Crystal & Case & Theory & Remark & Molecular adsorption energy (negative if bound) [eV] \\
\hline
Si(100)-(2×1), with one H on each dimer atom, carrying the product of Mo(PhEt)2 → Mo(PhEt)* + PhEt (with further changes of bonds) & H2 adsorbed, surface cell area 1.18 nm² & HSE06-D3(BJ)//r²SCAN+rVV10 & not checked against measurements; the precursor's own reaction is doubtful & -0.10 \\
pristine W(110) & W(CO)6 adsorbed on a full inhibitor layer of butanethiol (bound by BuSH → C4H9S* + ½ H2; 6.1 per nm²), less one molecule per cell,, surface cell area 1.48 nm² & rev-vdW-DF2//r²SCAN+rVV10 & not checked against measurements; the reference layer relaxed to a lower form & -0.46 \\